First-principles data

Hf0.5Zr0.5O2 in the orthorhombic Pbcn structure with 6.25% Ce substitution on the cation sublattice, epitaxially strained to the (001) plane of the polar phase at 0% biaxial strain, in its own lowest-energy orientation, single Hf15Zr15Ce2O64 SQS / r²SCAN+rVV10 (remark: not checked against measurements) / ΔE relative to the polar Pca2_1 film 100.1 meV per formula unit